DFT results

V2Fe2Co2GeSi (space group P-4m2, tetragonal); DFT (r2SCAN) (remark: metallic, and in good metals electrons carry most of the heat); bulk/shear modulus ratio: 2.20; longitudinal sound velocity v_L: 6.83 km s⁻¹; transverse acoustic velocity: 3.63 km s⁻¹; Debye velocity: 4.06 km s⁻¹; Θ_D: 538 K; κ_min: 1.6 W m-1 K-1
SrAlSnH (space group P3m1, trigonal); DFT (r2SCAN); bulk/shear modulus ratio: 1.30; longitudinal sound velocity v_L: 4.56 km s⁻¹; transverse acoustic velocity: 2.81 km s⁻¹; Debye velocity: 3.10 km s⁻¹; Θ_D: 327 K; κ_min: 0.71 W m-1 K-1
FeRh3Al4 (space group P4/mmm, tetragonal); DFT (r2SCAN) (remark: metallic, and in good metals electrons carry most of the heat); bulk/shear modulus ratio: 1.70; longitudinal sound velocity v_L: 6.68 km s⁻¹; transverse acoustic velocity: 3.83 km s⁻¹; Debye velocity: 4.26 km s⁻¹; Θ_D: 540 K; κ_min: 1.4 W m-1 K-1
ZrNb2 (space group P6_3/mmc, hexagonal); DFT (r2SCAN) (remark: metallic, and in good metals electrons carry most of the heat); bulk/shear modulus ratio: 4.77; longitudinal sound velocity v_L: 4.93 km s⁻¹; transverse acoustic velocity: 1.99 km s⁻¹; Debye velocity: 2.26 km s⁻¹; Θ_D: 248 K; κ_min: 0.67 W m-1 K-1